Computed values

Compound, Space group, Case, Method, Remark, Result
BiCl₃, -, free-standing 2D crystal, LDA, doubtful, harmonic average of the effective mass of holes over crystal directions 3.144 m_e
ordered CdSe₀.₅Te₀.₅, #156, "biaxial ε∥ = +1.5%, (0001) plane", GGA-PBE, -, strain perpendicular to the (0001) plane -1.141 %